| formula | symmetry | case | measured | functional | remark | surface energy [J/m2] |
|---|---|---|---|---|---|---|
| In2AlAsSb2 | Imm2 | (010) surface, 19.8 Å film | - | LDA | - | 0.54 |
| Ni2GeSi | Pmn21 | (100) surface, 8.4 Å film | - | PBEsol | - | 1.92 |
| B2 CoFe | - | (110) slab, film thickness 10.1 Å | - | PBE | - | 2.31 |
| Ga5As2Sb3 | R3m | (11-20) slab, film thickness 8.4 Å | - | PBEsol | - | 0.54 |
| AlBN2 | P3m1 | (11-20) surface, 4.3 Å film | - | r²SCAN | doubtful: it includes the strain energy of another functional's geometry | 1.62 |
| PtNiSi2 | Pmn2_1 | (100) slab, film thickness 5.2 Å | - | LDA | doubtful: it includes the strain energy of another functional's geometry | 2.09 |
| NiAs-type TiS | - | (10-10) slab, film thickness 5.6 Å | - | PBE | doubtful: it includes the strain energy of another functional's geometry | 1.00 |
| MgBi | P-6m2 | (11-20) slab, film thickness 5.5 Å | - | LDA | doubtful: it includes the strain energy of another functional's geometry | 0.58 |
| PdSe2 | Pa-3 | (010) slab, film thickness 12.5 Å | - | PBEsol | - | 0.36 |
| RhCoAl2 | P4/mmm | (110) slab, film thickness 8.3 Å | - | WC | doubtful: it includes the strain energy of another functional's geometry | 2.18 |
| RuAl2N3 | Pmmn | (010) slab, film thickness 4.2 Å | - | PET-OMAD-S (machine-learned potential) | - | 1.22 |
| L11 NiCu | R-3m | (10-10) slab, film thickness 3.6 Å | - | MEAM (force field) | - | 1.55 |
| stishovite (SiO2) | P42/mnm | (110) surface, 6.0 Å film | SiO2 (phase not stated): mean surface energy = 0.307 J/m² (silica) | rigid-ion Morse (force field) | - | 1.64 |
| zinc-blende AlAs | F-43m | (110) surface, 10.1 Å film | - | PET-MAD-S 1.6+D3(BJ) (machine-learned potential) | - | 1.00 |
| TaNbP2 | Pc | (010) slab, film thickness 9.4 Å | - | PBEsol | - | 2.63 |
| TiBrCl | P4/nmm | (100) slab, film thickness 11.0 Å | - | PET-OMat-S (machine-learned potential) | - | 0.10 |
| InN | F-43m | (110) surface, 7.1 Å film | - | PBE | doubtful: it includes the strain energy of another functional's geometry | 1.28 |
| rutile-type PdF2 | - | (001) slab, film thickness 3.5 Å | - | SevenNet-l3i5 (machine-learned potential) | - | 0.39 |
| wurtzite CdTe | - | (10-10) slab, film thickness 4.0 Å | - | MACE-MPA-0+D3(BJ) (machine-learned potential) | - | 0.29 |
| Si2CGe | P3m1 | (11-20) slab, film thickness 3.4 Å | - | PBE | doubtful: it includes the strain energy of another functional's geometry | 0.42 |
| YSc4N5 | Immm | (010) surface, 9.2 Å film | - | PET-OMAD-S (machine-learned potential) | - | 1.23 |
| rock-salt HfN | - | (001) slab, film thickness 4.5 Å | - | PBE | - | 1.49 |
| CdZnS2 | R3m | (11-20) surface, 4.0 Å film | - | MACE-MPA-0 (machine-learned potential) | - | 0.25 |
| TaW2 | Fmmm | (001) slab, film thickness 20.2 Å | - | EAM (force field) | - | 2.52 |